When interstitial Y in Al3Y (P63/mmc) is calculated with r²SCAN (remark: not checked against measurements; a lower path may exist), the saddle-point volume minus initial-state volume for a jump along c is -0.4 Å³, the attempt frequency ν* along the c axis (Vineyard) is 29 THz and the unstable-mode frequency (magnitude) at the saddle point for diffusion along [001] is 1.3 THz.
When the reaction BCl3 → BCl2* + Cl* on non-crystalline HfO₂ with 6.7 surface OH groups per square nanometer (1.19 nm² cell) is calculated with HSE06-D3(BJ)//r²SCAN+rVV10 (remark: r2SCAN+rVV10 missed its lab check on barriers; one patch of a glass that a learned potential made; other bonds change too), the ΔE‡ relative to the separated reactants is -2.23 eV.
We ran PBEsol on r²SCAN+rVV10 geometries on rock-salt MgO with 6 Be for Mg in 16 formula units (one quasi-random cell, stress-free, space group P1, pseudocubic axes a ≤ b ≤ c) (remark: this method missed its lab check; the rock-salt cell is probably only metastable; the rock-salt cell is far from its ideal form) and found that its ε∞ along a is 3.09, its ion-clamped dielectric constant along b is 3.10 and its high-frequency relative permittivity parallel to the c axis is 3.08.
We ran r²SCAN+rVV10 on a single Bi adatom on clean NiSi(010) (Pnma setting with b as the shortest axis) (including any reaction with the surface) (remark: this method missed its lab check; may include a change of the surface itself; it reacts with the surface, and a lower structure may well be missing; the thin slab distorts; the surface is metastable, as it has a lower form) and found that its adatom adsorption energy vs. free atom, sign chosen so that positive means bound is 3.47 eV.
We ran DLPNO-CCSD(T)/CBS//B3LYP-D4 plus ωB97M-V/SMD solvation on the aqueous reaction HF + [Si(OH)3(OAl(OH)3)]⁻ → Si(OH)4 + [AlF(OH)3]⁻ (undissociated molecules at 1 mol/L in pure water, no explicit solvent) (remark: checked against only a few measurements; the continuum hydrates HF too weakly; continuum solvation is poor at so high a charge) and found that its ΔG of reaction (25 °C) is -41.3 kJ/mol.
We ran LDA on r²SCAN+rVV10 geometries on a freestanding (111)-oriented ZrO₂ thin film 5 cation layers thick, cut from the ferroelectric orthorhombic Pca2_1 phase (polar axis c, with 2 × (O replaced by NH) on each face per 46 Å² cell) (remark: not checked against measurements) and found that its bulk energy of the parent phase with respect to monoclinic P21/c bulk is 40.1 meV per cation.
When NO adsorbed on Al-terminated θ-CuAl₂(001) (1.46 nm² cell) is calculated with rev-vdW-DF2 (remark: lies above a mixture of thinner and denser layers in rev-vdW-DF2), the work function at a coverage of 2.7 per nm² is 5.39 eV and the mean net charge per adsorbate from Bader analysis, coverage 2.7 per nm² is -2.29 e.
We ran RPBE//rev-vdW-DF2 on the RuO(C₂H₅)F₃ adsorbate on Ru(0001) (remark: the same calculation in rev-vdW-DF2 missed its lab check) and found that its E_f [Ru(s)/CH₄(g)/HF(g)/H₂O(g)/H₂(g) references] is 3.05 eV.
When the reaction C2H2N3* + H2 → triazole + H* at a full inhibitor layer of 1,2,4-triazole (bound by triazole + OH* → C2H2N3* + H2O; 3.4 per nm²) on non-crystalline SiO₂ with 4.1 surface OH groups per square nanometer (1.45 nm² cell) is calculated with r²SCAN+rVV10 (remark: one patch of a glass that a learned potential made; the slab has a lower form), the product-state length of the newly formed H–Si bond is 1.47 Å.
We ran HSE06 on r²SCAN geometries on an In atom (bonded to 4 O; 3.05 Å from the defect) at an O vacancy holding one H (charge -1; as H on metal; the missing O was bonded to 3 In; nearest metals In at 2.1 Å, In at 2.1 Å, In at 3.1 Å, In at 3.6 Å and Ga at 3.7 Å) in a-In–Ga–Zn–O with cation ratio In:Ga:Zn = 10:1:1 (remark: such values missed their lab check, which had only other elements; a learned potential made the glass; it may ionize in a larger cell; metals trap two of the electrons, and in HSE06 such forms are almost never as stable as charge +1; includes a lasting rearrangement of the glass) and found that its C_Q(¹¹⁵In) is 279 MHz.
We ran r²SCAN on indium phosphide (F4̄3m, #216) (in biaxial tension in (100), equal strains in the plane, free along its normal) and found that its in-plane Cauchy stress (σ1 + σ2)/2 under 12% biaxial strain is 7.85 GPa, its in-plane Cauchy stress (σ1 + σ2)/2 under 14% biaxial strain is 8.77 GPa, its in-plane Cauchy stress (σ1 + σ2)/2 under 16% biaxial strain is 9.67 GPa, its in-plane Cauchy stress (σ1 + σ2)/2 under 18% biaxial strain is 10.4 GPa, its in-plane Cauchy stress (σ1 + σ2)/2 under 20% biaxial strain is 11.0 GPa and its in-plane Cauchy stress (σ1 + σ2)/2 under 22% biaxial strain is 11.3 GPa.
We ran GGA-PBEsol on HfO₂ (Pca2₁) doped with C at 3.12% of the cation sublattice (stress-free, one quasi-random Hf31CO64 cell) and found that its εr^S (static, mean) is 21.5, its ε11^S (static, a = long axis) is 19.6, its static dielectric tensor component ε22 at constant strain is 22.7 and its εc at fixed strain (static, polar axis) is 22.3.
When a surface Al atom (bonded to 6 Ni and 4 Al, and to N of the adsorbate; 0.1 Å above the adsorbate-free surface's top heavy atom) beside intact adsorbed NO on bare NiAl(110) (coverage 1.08 per nm²) is calculated with r²SCAN+rVV10, the distance from Al to its nearest bonded Ni neighbour is 2.42 Å, the max. Al-Ni bond distance is 2.70 Å, the shortest Al–Al bond length is 2.93 Å, the maximum Al–Al bond length is 2.96 Å and the Al–N bond length to the adsorbate is 1.93 Å.
We ran r²SCAN on the Cu_Al + B_i defect complex in aluminum (Fm3̄m, #225) (108-site supercell, 2.11 Å apart, sharing no host neighbours, B beside 5 Al) (remark: not checked against measurements; may not be converged with the k-mesh) and found that its binding energy Eb (positive values indicate an attractive interaction) is 0.033 eV.
We ran r²SCAN on Ta₉Ni₂S₆ (P6̄2m, #189) (r2SCAN structure) and found that its ballistic conductance per unit area across the (0001) plane is 0.232 ×10¹⁵ S/m², its ballistic conductance per unit area across the (101̄0) plane is 0.0685 ×10¹⁵ S/m², its ballistic conductance per unit area across the (112̄0) plane is 0.0689 ×10¹⁵ S/m² and its ballistic conductance per unit area across the (101̄1) plane is 0.220 ×10¹⁵ S/m².
We ran HSE06 + transition-state theory with r²SCAN prefactors on oxygen vacancy (V_O) in low-density amorphous InGaZnO₄ (ρ = 5.53 g/cm³) (mean over samples) (remark: a learned potential made the glass; not checked against measurements) and found that its log10 D (cm²/s) at 100 °C, q = +2 is -20.5, its log10 D (cm²/s) at 200 °C, q = +2 is -16.5, its log10 D (cm²/s) at 300 °C, q = +2 is -13.9 and its log10 D (cm²/s) at 400 °C, q = +2 is -12.1.
We ran optB88-vdW//rev-vdW-DF2 on the reaction Hf(N(CH3)2)2(NH)* → Hf(N(CH3)2)(NH)* + N(CH3)2* on Hf/N-terminated HfN(100) (remark: the same calculation in rev-vdW-DF2 missed its lab check; the program warned about an electronic state) and found that its intrinsic activation energy of the surface step, from the adsorbed reactant is 1.45 eV.
When a Si atom (bonded to 4 O at 1.61 to 1.63 Å; 5.2 Å from the defect's centre; 1.4 Å into the amorphous SiO2 from the interface) at interstitial H (charge -1; 0.7 Å into the amorphous SiO2 from the interface) in a stack of SiO₂-capped Si₀.₇₅Ge₀.₂₅(001) pseudomorphically strained to silicon is calculated with HSE06 ΔSCF (remark: atoms' shifts narrowly missed their lab check; one small model of the interface; the alloy is an ordered stand-in; the frozen core made Si's shifts 12% too large in test molecules), the change in the same atom's Si 2p binding energy on introducing the defect is -0.35 eV.
When the reaction C6H5S* + H2O → PhSH + OH* at a full inhibitor layer of benzenethiol (bound by PhSH + NH2* → C6H5S* + NH3; 3.4 per nm²) on amorphous Si₃N₄, surface groups: 4.3 NH₂/nm² + 4.3 NH/nm² (1.16 nm² cell, gas at 10 Pa) is calculated with transition-state theory on ωB97M-V//r²SCAN+rVV10 (remark: r2SCAN+rVV10 missed its lab check on layers' densities and losses; its edge-sharing tetrahedra may be unusually reactive; one patch of a glass that a learned potential made; the slab has a lower form), the Arrhenius activation energy of the reaction from the adsorbed state at 250 °C is 1.17 eV, the common logarithm of the forward reaction rate coefficient (per second, from the adsorbed state) at 250 °C is 1.1, the lg(k_rev/s⁻¹), T = 250 °C is -4.3, the Ea,des of the gaseous product at 250 °C (Arrhenius) is 0.59 eV, the common logarithm of k_des in s⁻¹ for the volatile product at 250 °C is 11.3 and the log10 of the reaction probability at 250 °C is -13.6.
We ran harmonic transition-state theory on r²SCAN+rVV10//rev-vdW-DF2 on the surface reaction AlH(CH₃)₂Br(ads) + TaBr₄(ads) → Al(CH₃)₂Br(ads) + TaHBr₄(ads) on Al-terminated Al₃Ta(110) (remark: the same calculation in rev-vdW-DF2 missed its lab check on barriers; close to its periodic image, so may depend on the cell's size; the barrier may be too low, as DFT didn't follow the whole path; a much lower path may exist) and found that its lg(kf/s⁻¹) at 200 °C, site-normalised, unit coverages is -8.4, its lg(kf/s⁻¹) at 300 °C, site-normalised, unit coverages is -4.9, its lg(kf/s⁻¹) at 400 °C, site-normalised, unit coverages is -2.4 and its common logarithm of the rate constant of the back reaction in s⁻¹ per site, at 300 °C and unit coverages is -5.2.
When an O atom (bonded to 4 In at 2.07 to 2.47 Å) in a-In–Ga–Zn–O with cation ratio In:Ga:Zn = 2:2:1 (defect-free, quenched sample 1) is calculated with LAK on r²SCAN geometries (remark: such values missed their lab check; a learned potential made the glass; the sign means little, as η is near 1), the C_Q (e²qQ/h) of ¹⁷O is 3.41 MHz.
When a slab model of the tetragonal Hf₀.₅Zr₀.₅O₂ (112) surface (P42/nmc, free-standing, 8 cation layers) (indexed on a 3.6 × 3.6 × 5.2 Å cell, Hf and Zr in alternate planes, at -1.5% biaxial strain, bare) is calculated with r²SCAN+rVV10 (remark: not checked against measurements), the effective coordination number (ECN) in cation layer 1, counting from the face with higher E_vac is 5.5, the effective coordination number (ECN) in cation layer 2, counting from the face with higher E_vac is 6.2, the effective coordination number (ECN) in cation layer 3, counting from the face with higher E_vac is 7.2, the effective coordination number (ECN) in cation layer 4, counting from the face with higher E_vac is 6.4, the effective coordination number (ECN) in cation layer 5, counting from the face with higher E_vac is 6.6 and the effective coordination number (ECN) in cation layer 6, counting from the face with higher E_vac is 7.0.
When In₂RhLi (Fm3̄m, #225) ((111) top surface, current in that plane and perpendicular to [10-1], single crystal with fully diffuse surfaces) is calculated with r²SCAN + a Boltzmann size-effect model (remark: not checked against measurements; its bulk resistivity comes from a calculation that missed its lab check), the electrical resistivity at T = 295 K for a square cross-section interconnect line with 5 nm width is 26.5 μΩ-cm, the electrical resistivity at T = 295 K for a square cross-section interconnect line with 10 nm width is 17.3 μΩ-cm and the electrical resistivity at T = 295 K for a square cross-section interconnect line with 20 nm width is 12.7 μΩ-cm.
When tungsten disilicide (I4/mmm, #139) (C11b structure, in compression along [100], other stresses relaxed) is calculated with r²SCAN (remark: past the first instability in r2SCAN), the relative volume change at 12% compressive strain is -6.0 %, the relative volume change at 14% compressive strain is -6.3 % and the relative volume change at 14.5% compressive strain is -6.2 %.